Simulation summary

When TiW2Pt2Al3 (#99) is calculated with HSE06, the calculated electronic band gap is 0.00 eV. We ran TASK on AuPbCl3 (#6) and found that its calculated electronic band gap is 4.52 eV.